Simulation summary

1. TaCsB2O6 in Pmn21: r²SCAN bulk modulus under hydrostatic loading 87.1 GPa
2. IrSi64 in P-43m: r²SCAN bulk modulus under hydrostatic loading 97.9 GPa